a free-standing (001) film of 4 cation layers cut from tetragonal (P42/nmc) ZrO2 (indexed on a 3.6 × 3.6 × 5.2 Å cell, with 2 H2O taken up on each face per 26 Å² cell) was studied in HSE06 on r2SCAN+rVV10 geometries (remark: not checked against measurements; it may have no barrier to the lower form; sensitive to the arrangement of H; only metastable; the k-mesh can miss a band edge), where its electron affinity (from the bulk band edge, mean of both faces) equals 0.34 eV. Within one-shot HSE06 on r2SCAN+rVV10 orbitals and geometries, a free-standing (100) film of 4 cation layers cut from cubic (fluorite, Fm-3m) CeO2 (bare) (remark: not checked against measurements; one-shot gaps come out too wide in this compound; the k-mesh can miss a band edge) is found to have an electron affinity (mean of both faces) of 3.50 eV and a calculated band gap (counting any surface states) of 4.19 eV.